Calculated properties

When SrAl2TiO6 in R32, #155 (at 1.5 gigapascals) is calculated with r²SCAN, the relative change in volume ΔV/V_0 is -0.863 %.

When LiBe2CdGe in P4/nmm, #129 is calculated with GGA-PBE, the heat of formation is 0.27 eV/atom.

When ordered In0.5Al0.5P0.5Sb0.5 in R3m, #160 (with the lattice vectors of InGaPSb) is calculated with GGA-PBE, the elastic stiffness c44 is 24.99 GPa, the isotropic Poisson ratio (VRH) is 0.268, the aggregate compressional wave velocity V_P is 4.609 km/s, the shear sound speed (polycrystalline) is 2.595 km/s and the θ_D from the mean sound velocity is 282.6 K.

When Sr2BiVO6 in P4/mmm, #123 is calculated with MACE-MPA-0 (machine-learned potential) (remark: not the ground state), the elastic stiffness c44 is 42.80 GPa, the isotropic Poisson ratio (VRH) is 0.285, the aggregate compressional wave velocity V_P is 5.821 km/s, the shear sound speed (polycrystalline) is 3.190 km/s and the θ_D from the mean sound velocity is 433.9 K.